Calculated properties

cubic double perovskite TaPb<sub>2</sub>ScO<sub>6</sub>; SevenNet-0 (machine-learned potential); heat of formation: -2.39 eV per atom
K<sub>2</sub>HF (P4/mmm), ε<sub>biax</sub> = +3% in the (110) plane, all other strains zero; r2SCAN meta-GGA; orientationally averaged effective hole mass (harmonic average): 1.405 m₀; strain-induced change in total energy: 6.130 meV atom⁻¹; average in-plane stress (σ<sub>xx</sub> + σ<sub>yy</sub>)/2 (tensile > 0): 1.487 GPa